Calculated properties

compound, symmetry, case, method, remark, result
RhSi, Pnma, "vacancy-assisted magnesium migration, Si-substitutional, in a pair with V_Si, axes chosen so that c > a > b, rich limits at Δμi = 0 or zero vacancy formation energy, whichever is reached first, without other compounds", optB86b-vdW on r²SCAN geometries, the same calculation in r2SCAN missed its lab check; diffusion in real samples may be far faster, diffusion activation energy at the equilibrium vacancy concentration under Rh-rich conditions 2.24 eV; diffusion activation energy at the equilibrium vacancy concentration under Si-rich conditions 3.81 eV
TaN, P-6m2, "Mn migration by the vacancy mechanism, on N's site, paired with a vacancy of N, rich limits set by the pure elements or spontaneous vacancies, ignoring other compounds", optB86b-vdW on r²SCAN geometries, the same calculation in r2SCAN missed its lab check; diffusion in real samples may be far faster, diffusion activation energy at the equilibrium vacancy concentration under Ta-rich conditions 5.29 eV; diffusion activation energy at the equilibrium vacancy concentration under N-rich conditions 7.96 eV
MoN, Pnma, "Y migration by the vacancy mechanism, on Mo's site, paired with a vacancy of Mo, axes b < c < a, rich limits set by the pure elements or spontaneous vacancies, ignoring other compounds", PBEsol on r²SCAN geometries, "the same calculation in r2SCAN missed its lab check; the perfect host can distort, which makes this less sure; a structure wasn't relaxed in its final electronic state; diffusion in real samples may be far faster", diffusion activation energy at the equilibrium vacancy concentration under Mo-rich conditions 3.82 eV; diffusion activation energy at the equilibrium vacancy concentration under N-rich conditions 2.75 eV
MoP, P-6m2, "vacancy-assisted hafnium migration, at a Mo lattice site with a paired Mo vacancy, rich limits bounded by the pure elements or by spontaneously forming vacancies, no competing compounds included", DFT (r2SCAN), this method missed its lab check; a structure wasn't relaxed in its final electronic state; a saddle isn't fully relaxed; diffusion in real samples may be far faster, diffusion activation energy at the equilibrium vacancy concentration under Mo-rich conditions 6.28 eV; diffusion activation energy at the equilibrium vacancy concentration under P-rich conditions 4.87 eV